Computed values

Formula, Space group, System, Functional, Remark, Result, experiment
Sc3Ga5O12, Ia-3d, -, r2SCAN, -, formation energy from the elements -2.70 eV/atom, -
BiScO2, P-1, -, r2SCAN+rVV10, -, formation energy from the elements -2.62 eV/atom, -
Ca2Zr4MnZnAs7, R3m, -, r2SCAN, -, net magnetization 0.00 μB/atom, -
Ca3LaNi2Co2N4, Cmm2, -, r2SCAN, -, max. atomic moment 1.41 μ_B; volume magnetization μ_0M 0.07 T; spin polarization ratio at the Fermi energy (absolute value) 76 %; min(E_non-FM) − E_FM -217 meV per magnetic atom, -
Sr2LaScO5, C2, -, r2SCAN, -, V/N 15.5 Å3/atom, -
Li2O (lithium oxide), P6_3/mmc, (10-11) facet, r2SCAN, perhaps lowered by a distortion, surface energy γ 0.21 J/m2, -
Mg4NiMn3O8, C2/m, (021) surface, r2SCAN+U, -, surface energy γ 1.69 J/m2, -
TmSc3O6, Pcca, -, r2SCAN, 4f moments left out, net magnetization 0.00 μB/atom, -
AuSe3, P-1, -, optB86b-vdW, -, V/N 22.8 Å3/atom, -
Ru2O3 (ruthenium(III) oxide), C2/c, -, r2SCAN, -, volumetric mass density 7.99 g/cm3; cohesive energy 5.17 eV/atom; total density of states (TDOS) at E_F 0.105 per eV per atom, -
ScAgSn, F-43m, -, r2SCAN, -, formation energy from the elements -0.48 eV/atom, -
NbV2O6, P2_12_12, -, r2SCAN+U, -, V/N 10.7 Å3/atom, -
CuPt-ordered Ga2SbAs, -, -, r2SCAN+rVV10, -, formation energy from the elements -0.28 eV/atom, -
Cs2KOsO6, Pmm2, NM calculation, r2SCAN, -, computed VBM–CBM gap 0.65 eV, -
V3CoNi2Si3, Pnma, -, "PBEsol+DMFT at 600 K with a fixed double counting, paramagnetic", -, "DMFT gap in the paramagnetic phase 0.0 eV; effective mass enhancement from dynamical mean-field theory 1.48; γ_DMFT per f.u. 26.9 mJ/(mol K²); maximum instantaneous local moment along a single axis (DMFT) 1.98 μ_B; DMFT long-time local moment along one axis in the paramagnetic state, maximum over sites 0.50 μ_B", -
Y5FeNi, Cc, -, r2SCAN, -, max. atomic moment 2.38 μ_B; volume magnetization μ_0M 0.00 T; spin polarization ratio at the Fermi energy (absolute value) 0.00 %; min(E_non-FM) − E_FM -40 meV per magnetic atom, -
TlGeSe3, P-1, -, r2SCAN, -, V/N 30.1 Å3/atom, -
Au2Sn2O3, P21/c, -, r2SCAN+rVV10, -, net magnetization 0.00 μB/atom, -
Co2Ni3In, Cmmm, -, r2SCAN, -, V/N 12.1 Å3/atom, -
FeO, I-4m2, -, r2SCAN, -, net magnetization 0.00 μB/atom, -
VAsO5 (vanadyl arsenate), P1, -, r2SCAN, -, volumetric mass density 3.03 g/cm3; decomposition energy (negative if stable) 277 meV atom⁻¹; cohesive energy 4.69 eV/atom, -
LiCaAs, P4/nmm, -, r2SCAN, -, net magnetization 0.00 μB/atom, -
GaMo3N5, R-3m, -, r2SCAN, the magnetic order is undecided, max. atomic moment 0.41 μ_B; volume magnetization μ_0M 0.12 T; spin polarization ratio at the Fermi energy (absolute value) 21 %; min(E_non-FM) − E_FM 0.0 meV per magnetic atom, -
BeB2O4, I-42d, -, G0W0 with the Bethe-Salpeter equation (from r2SCAN), "estimated for the indirect exciton, with the direct one at 10.16 eV", computed optical band gap (G0W0-BSE) 9.95 eV, -
NiAs-type MnSe, P63/mmc, -, HSE06, -, HSE06-calculated average altermagnetic (AM) splitting of opposite-spin bands 0.282 eV, -
NaLi3Sr2S4, P3m1, -, r2SCAN+rVV10, -, G 29 GPa; elastic modulus (E) 71 GPa, -
Cs10Sn4Te3, I-42m, -, r2SCAN+rVV10, -, computed VBM–CBM gap 1.55 eV, -
YAu3P2, Cm, -, r2SCAN+rVV10, -, formation energy from the elements -0.59 eV/atom, -
HgGeMoBr6, P-1, -, r2SCAN+rVV10, -, V/N 32.4 Å3/atom, -
Ti2ON2, P1, -, r2SCANh, -, V/N 10.4 Å3/atom, -
MoTc2, I4/mmm, NM calculation, r2SCAN, -, formation energy from the elements 0.12 eV/atom, -
SrF2 (strontium fluoride), P4/nmm, (100) facet, r2SCAN, -, surface energy γ 0.46 J/m2, "SrF2 (fluorite, Fm-3m): surface energy 0.42 J/m² (controlled cleavage)"